A surface Mg atom (bonded to 5 O, and to O of the adsorbate; 0.1 Å above the adsorbate-free surface's top heavy atom; one of 4 alike) beside intact adsorbed Ti(OiPr)4 on clean (100)-oriented MgO surface (coverage 0.57 per nm²) was studied in r²SCAN ΔSCF on r²SCAN+rVV10 geometries (remark: its lab check passed, but had no case like this; its calibration, in a metal, may not carry over), where its core-level Mg 2p3/2 binding energy (from the vacuum level of the adsorbate-free surface, calibrated to one measured line) equals 53.75 eV.